Calculated properties

Q: What does HSE06@PBE give for the (010) surface of Ga3Al2P5 (space group Cm) (7.7 Å film)?
A: The calculated smallest direct gap is 2.341 eV.